Simulation summary

[HISS] tetragonal UAsS(100) surface [P4/nmm], thickness t = 7.6 Å: largest atomic spin magnetic moment = 2.369 μB
[GGA-PBEsol] monoclinic Ba2LaNbO6 [C2/m], Ir_Nb, 1/4 substitution (remark: doubtful: two programs disagree under PBEsol): largest atomic spin magnetic moment = 0.907 μB
[r2SCAN meta-GGA] PbFCl-type NdSF(100) surface, thickness t = 3.9 Å: largest atomic spin magnetic moment = 2.965 μB
[r2SCAN+rVV10] fergusonite yttrium orthoniobate, Mo_Y, 1/4 substitution (remark: doubtful: differences from other cells or methods may come from unequal k-meshes, smearings or other settings): largest atomic spin magnetic moment = 1.883 μB
[HSE06 hybrid DFT] tetragonal uranium nitride chloride(100) surface [P4/nmm], thickness t = 3.8 Å: largest atomic spin magnetic moment = 1.598 μB
[HSE06 hybrid DFT] tetragonal Ca2CuFeO3Se(100) surface [P4/nmm], thickness t = 7.6 Å: largest atomic spin magnetic moment = 4.009 μB
[r2SCAN+rVV10] BaSr2CrF8 [P-1], (110) surface, 3.5 Å film: largest atomic spin magnetic moment = 3.243 μB
[r2SCAN+D3(BJ)-ATM] monoclinic KRuO3(010) surface [P21/c], thickness t = 8.2 Å: largest atomic spin magnetic moment = 0.467 μB
[HSEsol] Sr3TiRuO7 [I4mm]: largest atomic spin magnetic moment = 1.255 μB
[HISS] rhombohedral CuO2Br(11-20) surface [R-3m], thickness t = 4.7 Å: largest atomic spin magnetic moment = 0.935 μB
[HSE06 hybrid DFT] monoclinic TiTaO4 [P2/c]: largest atomic spin magnetic moment = 0.764 μB
[HSE06+D3(BJ)] monoclinic HfVSe3Te [Pm]: largest atomic spin magnetic moment = 1.785 μB
[r2SCAN+D3(BJ)-ATM] monoclinic SrV2O5 [P21/m]: largest atomic spin magnetic moment = 0.764 μB
[MVS] tetragonal K3Ni2F7 [I4/mmm] (remark: not the ground state): largest atomic spin magnetic moment = 1.809 μB
[DFT-LDA] CaMnF6 [Fm-3m]: largest atomic spin magnetic moment = 2.334 μB
[GGA-PBEsol] rhombohedral indium gallium zinc oxide [R3m], Ir_Ga, 1/4 substitution (remark: doubtful: differences from other cells or methods may come from unequal k-meshes, smearings or other settings): largest atomic spin magnetic moment = 1.046 μB
[HISS] rhombohedral LiHoSe2 [R-3m]: largest atomic spin magnetic moment = 4.005 μB
[vdW-DF2] Li2ReBr6 [P-31m], sheet, 2 layers (remark: not the ground state): largest atomic spin magnetic moment = 2.395 μB
[PBEsol+SOC] monoclinic copper(II) hexafluorozirconate(001) surface [C2/m], thickness t = 4.1 Å: largest atomic spin magnetic moment = 0.718 μB, largest absolute orbital contribution to an atom's magnetic moment = 0.048 μB
[GGA-PBEsol] CaCoSb2, (101) film, about 8 Å thick (on the ordered crystal's own axes) (remark: doubtful): largest atomic spin magnetic moment = 0.000 μB
[HSE06 hybrid DFT] 3R-silver indium oxide, Ta_Ag, 1/7 substitution (remark: doubtful: differences from other cells or methods may come from unequal k-meshes, smearings or other settings): largest atomic spin magnetic moment = 0.716 μB
[HISS] orthorhombic FeCoNi6 [Cmcm]: largest atomic spin magnetic moment = 3.422 μB
[AK13] InGaAl4As6 [Pm], neutral Ga-on-As antisite (site 5 of 6), 24-atom cell: largest atomic spin magnetic moment = 0.424 μB
[TASK] CaNi4O8 [R-3m], P substituting for O (site 2 of 2), 12.5% P (remark: doubtful: the cells may differ in a second way, such as a distortion that only some of them made, so their differences needn't come from the stated change): largest atomic spin magnetic moment = 0.797 μB
[vdW-DF-cx] HfVO4 [C2/m], (100) surface, 18.1 Å film: largest atomic spin magnetic moment = 0.942 μB
[HSE06 hybrid DFT] orthorhombic MgFeAlO4 [Imma] (remark: not the ground state): largest atomic spin magnetic moment = 4.005 μB
[LMBJ] Ba2CuF6 [Cmce]: largest atomic spin magnetic moment = 0.858 μB
[GGA-PBEsol] monoclinic Ca4PrB3O10 [Cm]: largest atomic spin magnetic moment = 1.868 μB
[PBEsol+U] tetragonal RbNiC2N2Cl [I4/mmm]: largest atomic spin magnetic moment = 1.770 μB
[N12] tetragonal Ag2MnSnS4 [I-42m]: largest atomic spin magnetic moment = 4.151 μB
[BEEF-vdW] LiHFeAsO5 [P-1] (remark: not the ground state): largest atomic spin magnetic moment = 4.086 μB
[LDA+U] monoclinic Co3Se4O10Cl2 [C2/m]: largest atomic spin magnetic moment = 2.626 μB